Calculated properties

Compound & Symmetry & System & Functional & Remark & Result \\
\hline
ScBN$_{2}$ & #8 & - & r2SCAN & - & reciprocal of the direction-averaged inverse hole effective mass 1.046 m_0 \\
CTi$_{2}$O$_{6}$ & #21 & - & r2SCAN & doubtful & reciprocal of the direction-averaged inverse hole effective mass 1.924 m_0 \\
ordered Ge$_{0.25}$Si$_{0.75}$O$_{2}$ & #143 & - & PBE & - & calculated band-gap energy 4.8 eV \\
ordered Sn$_{0.25}$Si$_{0.75}$O$_{2}$ & #65 & - & HSE06@PBE & - & calculated lowest direct bandgap 5.037 eV \\
Pb2ZrTiO6 & P4/mmm & at 7.5 GPa & PBEsol & doubtful & m$_{e}$* 0.72 m_0 \\
PbZnSe$_{2}$ & #166 & - & SevenNet-0 (machine-learned potential) & - & elastic stiffness c11 57.91 GPa; elastic stiffness c12 62.17 GPa; elastic stiffness c13 44.40 GPa; elastic stiffness c33 98.11 GPa; elastic stiffness c44 17.63 GPa \\
Fe$_{6}$CoPtNi$_{2}$ & #99 & - & MACE-MPA-0 (machine-learned potential) & without LO-TO splitting & highest Γ-point phonon frequency 245 1/cm \\
Ag2PbSnSe4 & I-4 & +2.25% shear strain between [110] and [001] & PBE & - & mean nearest-neighbour (NN) spacing 2.663 Å; d$_{min}$(Se–first shell) 2.588 Å; longest Se bond length in the first coordination shell 2.997 Å \\
SiC (carborundum) & #187 & - & RPBE+D3 & doubtful: it includes the strain energy of another functional's geometry & relative energy vs. the P3m1 polymorph 1292 meV/atom \\
HfWO$_{5}$ & #31 & - & PBE & - & V/N 15 A^3/atom \\
CuMg & #221 & - & PET-OMat-S (machine-learned potential) & - & V/N 16 A^3/atom \\
BaPbSn2O6 & Pmm2 & - & PBE & doubtful & reciprocal of the direction-averaged inverse hole effective mass 1.284 m_0 \\
Bi₂SSeTe & - & 2D sheet, strained -1.5% along both in-plane axes & r2SCAN & - & strain energy E$_{s}$ 3.812 meV/atom; mean in-plane 2D stress (positive = tensile) -1.369 N/m \\
CdZnTe2 & P-4m2 & -1.5% uniaxial strain along [100] & PBEsol & without LO-TO splitting & highest Γ-point phonon frequency 175 1/cm \\
GeSb$_{2}$S$_{4}$ & #160 & at 1.5 GPa & vdW-DF-C09 & - & V/N 22 A^3/atom \\
In$_{2}$AlP$_{2}$Sb & #44 & -1% biaxial strain in the (001) plane & PBEsol & - & a-axis lattice constant 4.145 Å; cell parameter along the b axis 4.185 Å; cell length c 18.04 Å; density 4.674 g/cm^3; mean nearest-neighbour (NN) spacing 2.516 Å; d$_{min}$(Al–first shell) 2.423 Å \\
ZrTi4Nb3N8 & R3m & at 20 GPa & PBEsol & - & calculated band-gap energy 0.0 eV \\
BaFe$_{2}$Mn$_{2}$O$_{8}$ & #148 & - & PBE+U & - & V/N 14 A^3/atom \\
Bi$_{3}$SbS$_{2}$Te$_{4}$ & #8 & - & LDA & - & V/N 30 A^3/atom \\
ordered Cd$_{0.8}$Hg$_{0.2}$S & #44 & +3% biaxial strain in the (001) plane & LDA & - & V/N 25 A^3/atom \\
Ca2FeCoO6 & Fm-3m & - & PET-OMat-S (machine-learned potential) & - & polycrystalline longitudinal sound velocity 6.834 km s⁻¹; polycrystalline transverse sound velocity 3.546 km s⁻¹; elastic-constant Debye temperature T$_{D}$ 531.7 K \\
Fe$_{2}$HfO$_{4}$ & #227 & - & PBE & - & net spin moment 1.1 μ_B/atom \\
Hf$_{2}$NbTa$_{2}$C$_{5}$ & #44 & - & PBE & - & E$_{form}$ -0.8 eV per atom \\
ErFe4Si2 & Pnnm & - & PBE & - & a-axis lattice constant 6.774 Å; cell parameter along the b axis 14.54 Å; cell length c 3.807 Å \\